Calculated properties

H2O on H-terminated Si0.5Ge0.5(100)-(2×1), with one H per dimer atom (molecular adsorption, coverage 0.82 nm⁻²) was studied in r2SCAN+rVV10 (remark: one random arrangement of the alloy), where its shortest nonbonded distance from O of the adsorbed species to Si of the substrate surface equals 3.29 Å and its largest-magnitude change in O-H bond length on adsorption (signed) equals 0.004 Å.